crystal & symmetry & system & method & remark & result \\
\hline
Si4Sn3Ge & P-43m & neutral Si-on-Ge antisite, 32-atom cell & DFT (r2SCAN) & - & mean outward shift of the defect site's first shell of neighbours -0.045 Å; largest shift of a host atom 0.045 Å \\
C14 NbMn₂ (101̄0) & - & slab thickness = 8.2 Å & DFT (PBEsol) & - & mean distance to the nearest neighbour 2.392 Å; distance between the film's outermost nuclei 6.641 Å; shortest distance between two atoms 2.144 Å \\
W3MoS3Te5 & P1 & neutral Te vacancy (site 1 of 5), 24-atom cell, from the pure elements & vdW-DF-cx & doubtful: it includes the strain energy of another functional's geometry & formation energy 2.6 eV \\
tetragonal Sn₂TiO₄ & P4₂/mbc, no. 135 & manganese-on-titanium substitution (MnTi), 1 of 4 replaced & PBEsol+DMFT & - & largest lasting moment of a d shell in the paramagnet 2.945 μB; largest instantaneous moment of a d shell 3.125 μB \\
hexagonal Ti₃VC₂ & P6₃/mmc, no. 194 & manganese-on-vanadium substitution (Mn_V), 1 of 8 replaced & DFT (r2SCAN) & doubtful & substitution energy -2.1 eV \\
monoclinic Ge₈Si₅C₃ & Cm, no. 8 & arsenic-on-silicon substitution (AsSi) (site 1 of 5), 1 of 15 replaced & r²SCAN+SOC & - & density of states within about 0.4 eV of the Fermi level 0.143 states/eV per atom \\
tetragonal ZrPd₄Zn₅ & P4/mmm, no. 123 & neutral zirconium vacancy (VZr), 40-atom supercell, referenced to the pure elements & hybrid DFT (HSE06) & doubtful: it includes the strain energy of another functional's geometry & formation energy 2.1 eV \\
rhombohedral Pu₂ZnGa₃ & R3̄m, no. 166 & - & PET-OMat-S (machine-learned potential) & - & bulk modulus 67 GPa \\
TiPtSi2 & Pmn21 & Ga substituting for Si (next to 4 Pt, 3 Si and 3 Ti), 1 in 16 & r²SCAN+D3(BJ)-ATM & - & density of states within about 0.4 eV of the Fermi level 0.421 states/eV per atom \\
monoclinic Sn₂Mo₂S₇Te & Cm, no. 8 & nitrogen-on-sulfur substitution (NS) (site 4 of 5), 1 of 28 replaced & r²SCAN-L & - & density of states within about 0.4 eV of the Fermi level 0.395 states/eV per atom \\
rhombohedral Ti₅Ga₂N₃ & R3̄m, no. 166 & tin-on-titanium substitution (SnTi) (site 3 of 3), 20% Sn doping & hybrid DFT (HSE06) & - & density of states within about 0.4 eV of the Fermi level 0.293 states/eV per atom \\
TiNb2Ga2 & P4/mbm & - & DFT (r2SCAN) & - & formation energy -0.4 eV/atom \\
Y3AgZn2 & P4/mmm & - & PET-OMAD-S (machine-learned potential) & - & shear modulus (Hill average) 28.38 GPa; Young's modulus (Hill average) 73.95 GPa; elastic constant C11 85.46 GPa; elastic constant C12 50.93 GPa; elastic constant C13 50.62 GPa; elastic constant C33 86.61 GPa \\
trigonal LaAuZnAs₂ (112̄0) & P3m1, no. 156 & slab thickness = 4.3 Å & vdW-DF2 & - & electron affinity 3.0 eV \\
Ta5Al3 & Fmmm & - & optB86b-vdW & - & density of states within about 0.4 eV of the Fermi level 0.526 states/eV per atom \\
monoclinic Ti₈CoIr₇Rh₈ & P2, no. 3 & - & hybrid DFT (HSE06) & doubtful: it includes the strain energy of another functional's geometry & formation energy -0.8 eV/atom \\
monoclinic V₂Ti₂O₇ & C2/m, no. 12 & - & r²SCAN+rVV10 & - & calculated widest gap near the Fermi level 0.541 eV; calculated gap between filled and empty levels 0.541 eV \\
orthorhombic Ga₂Al₄P₃As₃ & Pmm2, no. 25 & neutral gallium-on-aluminum antisite (GaAl) (site 1 of 4), 24-site supercell & PBE0 & - & calculated widest gap near the Fermi level 2.596 eV; calculated gap between filled and empty levels 2.596 eV \\
hexagonal NbAu₂ & P6/mmm, no. 191 & vanadium-on-niobium substitution, 1 of 9 replaced & PBEsol+SOC & - & density of states within about 0.4 eV of the Fermi level 0.453 states/eV per atom; largest spin moment on one atom 1.260 μB; largest orbital moment on one atom, in size 0.012 μB \\
tetragonal ScHfP₂ & I4₁/amd, no. 141 & - & DFT (PBEsol) & - & density of states within about 0.2 eV of the Fermi level 0.328 states/eV per atom; shear modulus (Hill average) 81.02 GPa; Young's modulus (Hill average) 201.2 GPa; elastic constant C11 321.4 GPa; elastic constant C12 35.60 GPa; elastic constant C13 36.28 GPa \\
tetragonal Ti₂FeCoSb₂ & I4̄2d, no. 122 & - & GAM & doubtful: it includes the strain energy of another functional's geometry & formation energy 0.0 eV/atom \\
rocksalt vanadium mononitride & - & - & SCAN & - & density of states within about 0.4 eV of the Fermi level 0.793 states/eV per atom \\
orthorhombic RbLiCl₂ & Cmcm, no. 63 & - & hybrid DFT (HSE06) & - & lattice constant a 4.148 Å; lattice constant b 14.50 Å; lattice constant c 7.262 Å; density 2.484 g/cm³; mean distance to the nearest neighbour 2.613 Å; shortest distance between two atoms 2.347 Å \\
BaScTe3 & P-1 & Lu substituting for Sc, 1 in 6 & DFT (PBEsol) & - & substitution energy -0.2 eV \\